Simulation summary

Task: estimate the r²SCAN+rVV10 result for CaF2 (Pnma, #62) (temperature: 300).
Answer: lattice thermal conductivity in its best direction at 300 K by the Boltzmann equation in r2SCAN 3.29 W/(m K), lattice thermal conductivity in its worst direction at 300 K by the Boltzmann equation in r2SCAN 3.08 W/(m K), ratio of the best direction's lattice thermal conductivity to the worst's at 300 K by the Boltzmann equation in r2SCAN 1.07, mean lattice thermal conductivity with one isotope of each element at 300 K by the Boltzmann equation in r2SCAN 3.20 W/(m K), mean width of the phonons, as a share of their frequency, in r2SCAN with dispersion forces at 300 K 3.8 % and share of the lattice thermal conductivity that is tunnelling between modes in r2SCAN with dispersion forces at 300 K 20 %

Task: estimate the r2SCAN result for CaNb2O4 (Pbcm, #57) (temperature: 300).
Answer: lattice thermal conductivity in its best direction at 300 K by the Boltzmann equation in r2SCAN 33.33 W/(m K), mean lattice thermal conductivity with one isotope of each element at 300 K by the Boltzmann equation in r2SCAN 25.52 W/(m K), share of the heat-carrying phonons' scattering that is by four-phonon collisions at 300 K by the Boltzmann equation in r2SCAN 3 % and free path beyond which half of the heat is carried at 300 K by the Boltzmann equation in r2SCAN 61.3 nm

Q: What does r²SCAN+rVV10 give for Cs2PdSb2 (Cmcm, #63) (temperature: 300)?
A: The lattice thermal conductivity in its best direction at 300 K by the Boltzmann equation in r2SCAN is 0.57 W/(m K), the lattice thermal conductivity in its worst direction at 300 K by the Boltzmann equation in r2SCAN is 0.27 W/(m K), the ratio of the best direction's lattice thermal conductivity to the worst's at 300 K by the Boltzmann equation in r2SCAN is 2.09, the mean lattice thermal conductivity with one isotope of each element at 300 K by the Boltzmann equation in r2SCAN is 0.39 W/(m K), the mean width of the phonons, as a share of their frequency, at 300 K by the Boltzmann equation in r2SCAN is 5.3 % and the share of the lattice thermal conductivity that is tunnelling between modes at 300 K by the Boltzmann equation in r2SCAN is 20 %.

Task: estimate the r2SCAN result for Li2Mo4N8Zn3 (P-3m1, #164) (temperature: 300).
Answer: lattice thermal conductivity in its best direction at 300 K by the Boltzmann equation in r2SCAN 17.99 W/(m K), mean lattice thermal conductivity with one isotope of each element at 300 K by the Boltzmann equation in r2SCAN 13.87 W/(m K), share of the heat-carrying phonons' scattering that is by four-phonon collisions at 300 K by the Boltzmann equation in r2SCAN 11 %, free path beyond which half of the heat is carried at 300 K by the Boltzmann equation in r2SCAN 13.1 nm, lattice thermal conductivity along a at 300 K by the Boltzmann equation in r2SCAN 17.99 W/(m K) and lattice thermal conductivity along b at 300 K by the Boltzmann equation in r2SCAN 17.99 W/(m K)

Task: estimate the r2SCAN result for chalcopyrite CuGaTe2 (temperature: 300).
Answer: lattice thermal conductivity in its best direction at 300 K by the Boltzmann equation in r2SCAN 11.79 W/(m K), mean lattice thermal conductivity with one isotope of each element at 300 K by the Boltzmann equation in r2SCAN 12.01 W/(m K), share of the heat-carrying phonons' scattering that is by four-phonon collisions at 300 K by the Boltzmann equation in r2SCAN 15 % and free path beyond which half of the heat is carried at 300 K by the Boltzmann equation in r2SCAN 177.2 nm

Q: What does r2SCAN give for AlF4Li (P21/c, #14) (temperature: 300)?
A: The lattice thermal conductivity in its best direction at 300 K by the Boltzmann equation in r2SCAN is 9.61 W/(m K), the lattice thermal conductivity in r2SCAN at 300 K in the worst direction is 3.33 W/(m K), the ratio of the lattice thermal conductivity in r2SCAN at 300 K in the best direction to that in the worst is 2.9, the mean lattice thermal conductivity with one isotope of each element at 300 K by the Boltzmann equation in r2SCAN is 6.38 W/(m K), the mean width of the phonons, as a share of their frequency, in r2SCAN at 300 K is 2.8 % and the share of the lattice thermal conductivity that is tunnelling between modes at 300 K by the Boltzmann equation in r2SCAN is 9 %.

Task: estimate the r2SCAN result for Co2UO6 (P-31m) (temperature: 300).
Answer: lattice thermal conductivity in its best direction at 300 K by the Boltzmann equation in r2SCAN 25.16 W/(m K), lattice thermal conductivity in its worst direction at 300 K by the Boltzmann equation in r2SCAN 24.33 W/(m K), ratio of the best direction's lattice thermal conductivity to the worst's at 300 K by the Boltzmann equation in r2SCAN 1.03, mean lattice thermal conductivity with one isotope of each element at 300 K by the Boltzmann equation in r2SCAN 24.91 W/(m K), mean width of the phonons, as a share of their frequency, at 300 K by the Boltzmann equation in r2SCAN 0.7 % and share of the lattice thermal conductivity that is tunnelling between modes at 300 K by the Boltzmann equation in r2SCAN 1 %

Task: estimate the r2SCAN result for BO4ScSr (Pnma, #62) (temperature: 300).
Answer: lattice thermal conductivity in its best direction at 300 K by the Boltzmann equation in r2SCAN 7.97 W/(m K), mean lattice thermal conductivity with one isotope of each element at 300 K by the Boltzmann equation in r2SCAN 5.37 W/(m K), share of the heat-carrying phonons' scattering that is by four-phonon collisions at 300 K by the Boltzmann equation in r2SCAN 8 % and free path beyond which half of the heat is carried at 300 K by the Boltzmann equation in r2SCAN 20.3 nm

Q: What does r2SCAN give for Co9Li3O18Y2 (C2/m, #12)?
A: The lattice thermal conductivity in its best direction at 300 K by the Boltzmann equation in r2SCAN is 33.38 W/(m K), the free path beyond which half of the heat is carried at 300 K by the Boltzmann equation in r2SCAN is 36.7 nm, the mean lattice thermal conductivity with one isotope of each element at 300 K by the Boltzmann equation in r2SCAN is 23.66 W/(m K) and the share of the heat-carrying phonons' scattering that is by four-phonon collisions at 300 K by the Boltzmann equation in r2SCAN is 8 %.

Q: What does r2SCAN give for KLiZnO2 (Pnma) (temperature: 300)?
A: The lattice thermal conductivity in its best direction at 300 K by the Boltzmann equation in r2SCAN is 4.06 W/(m K), the mean lattice thermal conductivity with one isotope of each element at 300 K by the Boltzmann equation in r2SCAN is 2.52 W/(m K), the share of the heat-carrying phonons' scattering that is by four-phonon collisions at 300 K by the Boltzmann equation in r2SCAN is 12 % and the free path beyond which half of the heat is carried at 300 K by the Boltzmann equation in r2SCAN is 6.1 nm.

Task: estimate the r2SCAN result for gamma′-V2O5 (Pnma) (temperature: 300).
Answer: lattice thermal conductivity in its best direction at 300 K by the Boltzmann equation in r2SCAN 3.25 W/(m K), mean lattice thermal conductivity with one isotope of each element at 300 K by the Boltzmann equation in r2SCAN 2.44 W/(m K), share of the heat-carrying phonons' scattering that is by four-phonon collisions at 300 K by the Boltzmann equation in r2SCAN 31 % and free path beyond which half of the heat is carried at 300 K by the Boltzmann equation in r2SCAN 4.0 nm

Q: What does r2SCAN give for AlO3Rh (P63/mmc, #194) (temperature: 300, grain: 20)?
A: The lattice thermal conductivity in its best direction at 300 K by the Boltzmann equation in r2SCAN is 128.35 W/(m K), the lattice thermal conductivity in its worst direction at 300 K by the Boltzmann equation in r2SCAN is 40.10 W/(m K), the ratio of the best direction's lattice thermal conductivity to the worst's at 300 K by the Boltzmann equation in r2SCAN is 3.20, the mean lattice thermal conductivity with one isotope of each element at 300 K by the Boltzmann equation in r2SCAN is 99.07 W/(m K), the mean width of the phonons, as a share of their frequency, at 300 K by the Boltzmann equation in r2SCAN is 0.4 % and the share of the lattice thermal conductivity that is tunnelling between modes at 300 K by the Boltzmann equation in r2SCAN is 0.0 %.